SrPuO4 (space group R-3m), (11-20) surface, 7.8 Å film / DFT-r2SCAN (remark: doubtful: it includes the strain energy of another functional's geometry) / γ_surf: 0.62 J/m²
TaW₃S₂Se₆ (space group No. 6), neutral W-on-Se antisite defect (W_Se) (site 5 of 6), periodic cell with 24 atoms / GFN1-xTB (tight binding) / electronic DOS in a window of about ±0.4 eV centered on the Fermi energy: 0.359 states/eV per atom
corundum-type In₂O₃(0001) (space group No. 167), slab thickness = 9.7 Å / DFT-PBEsol / IP: 6.58 eV [expt.: In2O3 (Ia-3): ionisation energy = 8.15 eV]
La₄SbSe₃ (space group No. 47), S-for-Se substitution (S_Se) (site 2 of 2), 1 out of 12 / DFT (LDA) / electronic DOS in a window of about ±0.4 eV centered on the Fermi energy: 0.501 states/eV per atom